Computed values

Within r2SCAN meta-GGA, monoclinic Co7Ge2 [P2_1/m, monoclinic] is found to have a ΔHf of 0.0 eV/atom.
tetragonal Tl2BaCdBr2F4 [P4/nmm, tetragonal] was studied in r2SCAN+rVV10, where its net magnetic moment μ equals 0.0 μB/atom.
The (201) surface of MoAlSi [C2] was studied in r2SCAN meta-GGA, where its E_surf equals 2.1 J/m2.
Within r2SCAN+rVV10, Na5Mg10In4GaTe20 [I-4] is found to have a mean atomic volume of 35 Å³/atom.